DFT results

crystal & symmetry & system & theory & remark & result \\
\hline
Y8C5 & C2/m & (20-1) surface & DFT-r2SCAN & - & adsorption energy of whole NH3 in r2SCAN -0.94 eV \\
AlFeHf (0 0 1) surface & Cmcm, no. 63 & - & DFT-r2SCAN & - & surface energy 2.1 J/m² \\
lautite (CuAsS) & Pnma, no. 62 & (1 0 0) surface plane, sites: 1 & RPA, on RPBE's structures & - & adsorption energy of OH in the RPA 1.06 eV; adsorption energy of OOH in the RPA 4.33 eV; adsorption energy of OH less that of OOH in the RPA -3.27 eV \\
WRb$_{2}$F$_{6}$ & P-3m1, no. 164 & - & r2SCAN+U & the magnetic order is undecided & magnetic moment 0.2 μB per atom \\